Simulation summary

compound; space group; system; measured; method; result
HfK₂H₆; P6̄2m, hexagonal; Kᵢ; -; r²SCAN with HSE06 band edges; "(+1/0) CTL above the VBM 3.91 eV; (+1/0) CTL below the CBM 0.98 eV"
C₁₂H₈Ca₂O₆ (001) surface; P2₁/c, monoclinic; H₂O (out of C₂H₂O) termination above CaC₂H, C, 2 C (out of C₂H₂O) and CO₂; -; r²SCAN+rVV10; computed electronic band gap of the surface 2.81 eV
HgCs₂O₂ (001) surface; I4/mmm, tetragonal; Cs termination above O; -; r²SCAN+rVV10; outward relaxation of surface Cs atoms relative to the slab center 0.07 Å
Y₀.₆₆₇Sc₅.₃₃₃WO₁₂; R3̄, rhombohedral; randomly substituted solid solution; -; hybrid DFT (HSE06); computed energy gap 4.68 eV
orthorhombic copper niobate; -; -; CuNb2O6 (phase not stated): density 5.6 g/cm³; DFT (r2SCAN); "convex hull distance ΔE_hull 6 meV per atom; energy of cohesion 6.17 eV/atom; mass density 5.64 g/cm³"
ScₓZr₁₋ₓAu₃ (x = 0.75); Pmmn, orthorhombic; randomly substituted solid solution; -; DFT (r2SCAN); average volume per atom 18.0 Å³ per atom
YAM; P2₁/c, monoclinic; V(Al), 4e (0.09, 0.68, 0.38), under optimal growth conditions for forming this defect; -; r²SCAN with HSE06 band edges; "ΔEf(q = +3) with the Fermi energy at the VBM 0.96 eV; ΔEf(q = +2) with the Fermi energy at the VBM 1.53 eV; ΔEf(q = +1) with the Fermi energy at the VBM 2.84 eV; ΔEf(q = 0) with the Fermi energy at the VBM 4.55 eV; ΔEf(q = -1) with the Fermi energy at the VBM 6.80 eV; ΔEf(q = -2) with the Fermi energy at the VBM 9.31 eV"
La3Ge6N11; P4bm; neutral La vacancy, site 4c at 0.18 0.68 0.01, La-rich; -; DFT (r2SCAN); defect formation energy 8.98 eV